DFT results

We ran r2SCAN+rVV10 on the band of the C-H stretch of CH3 bonded to C (the lower in wavenumber of 2 such; one mode per cell) at the reacting site after the step ZnEt2 → ZnEt* + Et* on clean Mo(110) surface (1.1 nm² per periodic cell) (remark: the product may have lower forms) and found that its mean length of the stretching bonds is 1.155 Å and its Cartesian force constant between the bond's two atoms (along the bond) is 16.0 eV/Å². When an SnS-type monolayer of PbSnS2 (Sn and S above, Pb and S below) (without the polar distortion, at its own equilibrium lattice) is calculated with DFT-PBEsol (remark: not checked against measurements), the energy relative to the polar form is 2.33 meV per 4-atom cell. We ran PBE0-D3(BJ)/SMD//B3LYP-D4 on the breaking of the Al-O bond in a cluster model of Al2O3, AlF2(H2O)-OAl(OH)2(H2O), by HF with H3O⁺ participation in the aqueous phase (3 additional explicit water molecules, 1 M preassociated etchant, incoming ligand binds to the metal first) (remark: this method missed its lab check; the metal has fewer neighbors than in many solids, so may react far more easily than its film; the metal may hold too few waters; ωB97M-V's barriers on metals are below measured ones; forms with a further bridge, which can be much lower, were left out) and found that its Gibbs energy barrier at 25 °C (largest rise from the reactants or any minimum reached first) is 31.3 kJ/mol and its log10 of the Eyring rate per bond in s⁻¹ (25 °C, 1 mol/L of preassociated etchant) is 7.3. We ran DFT-r2SCAN on interstitial H at the Ga core of the 30° Shockley partial in GaP (F-43m) (Burgers vector 1/6⟨112⟩, line along ⟨110⟩, glide plane (111), core structure: glide set, with its core atoms paired along the line, one defect per 15.4 Å of line) (remark: this method missed its lab check in Si; includes the potential of a charged line, which depends on the cell) and found that its binding energy to the dislocation (positive if they attract, Fermi level 0.42 eV above the valence band) is 1.65 eV and its binding energy to the dislocation (positive if they attract, Fermi level 1.47 eV above the valence band) is 0.77 eV. When a cadmium antisite on the tellurium site in CdTe (charge 0, atom: Te with 4 Cd at 2.81 to 3.56 Å, 2.4 Å from the defect) is calculated with DFT-r2SCAN, the Bader charge of Te (ground state) is -0.60 e and the change in the Bader charge of Te (from the perfect crystal) is 0.00 e. We ran HSE06 ΔSCF on an added S atom (bonded to 1 As at 2.39 Å, 1 Ga at 2.52 Å and 1 In at 2.54 Å; 1.3 Å into the In0.5Ga0.5As from the interface) at an As dangling bond (backed by one As, one Ga and one In) with S in place of the As (charge 0; 1.3 Å into the In0.5Ga0.5As from the interface) in a stack of Al2O3 on arsenic-terminated (001) In0.5Ga0.5As (remark: atoms' shifts narrowly missed their lab check; one small model of the interface; the alloy is an ordered stand-in) and found that its core-level S 2p3/2 binding energy (from the valence band maximum of In0.5Ga0.5As, calibrated to one measured line) is 161.45 eV. We ran r2SCAN+rVV10//rev-vdW-DF2 on the reaction Mo5Si3(s) + MoCl4(g) → 2 Mo3Si(s) + SiCl4(g) (remark: this method missed its lab check, putting depositions too far uphill) and found that its electronic reaction energy is -1.75 eV, its reaction free energy with each gas at 1 bar (200 °C) is -1.51 eV, its reaction free energy with each gas at 1 bar (300 °C) is -1.46 eV and its reaction free energy with each gas at 1 bar (400 °C) is -1.41 eV. When the elementary step SiH4* → SiH3* + H* on the F-precovered (10.1 per nm²) Si-terminated PtSi(011) surface, axes b < a < c (slab cell with a surface area of 1.58 nm²) is calculated with RPBE//rev-vdW-DF2 (remark: the surface itself rearranges; the layer rearranges into a lower form than its reference; an adsorbed state may be short-lived; it may split as it lands; the layer has a lower arrangement that the search missed; counts from the reactant's rearranged layer; the top may be too high, as its layer is in a higher form than the reactant's; may include a further rebuilding of the surface; the barrier may be too low, as DFT didn't follow the whole path), the activation barrier from the adsorbed reactant is 1.61 eV.